- tetragonal Ba₅TlBi₂ (space group I4/mcm): DFT-r2SCAN ρ 6.18 g cm⁻³, decomposition energy (negative if stable) 28 meV/atom, cohesive energy of the solid 2.99 eV per atom, N(EF) 0.29 per eV per atom
- Cr2SbO6 (space group P42/mnm): DFT-PBE E_form -1.71 eV per atom
- hexagonal SrZnIn (space group P6̄m2): DFT-r2SCAN V/N 27.5 A^3/atom
- trigonal YbZrOs₄ (space group P3̄m1): DFT-r2SCAN K0 248 GPa
- tetragonal Pa₂ZnAs₄ (space group I4̄2d): DFT-r2SCAN ρ 8.85 g cm⁻³, decomposition energy (negative if stable) 195 meV/atom, cohesive energy of the solid 4.39 eV per atom
- tetragonal Zr₄SiTe₂Cl₂ (space group I4/mmm): r2SCAN+rVV10 (remark: the magnetic order is undecided) maximum on-site magnetic moment 0.29 μ_B, volume magnetization μ0M 0.12 T, absolute DOS spin polarization at EF 83 %, energy advantage of parallel spin alignment over the best alternative arrangement 2.3 meV per magnetic atom
- LiNiBr3 (space group R3c): r2SCAN+U+rVV10 net magnetic moment μ 0.00 μ_B/atom
- tetragonal CsMoCl₄ (space group P4/mmm): r2SCAN+U+rVV10 maximum on-site magnetic moment 2.10 μ_B, volume magnetization μ0M 0.00 T, energy advantage of parallel spin alignment over the best alternative arrangement -81 meV per magnetic atom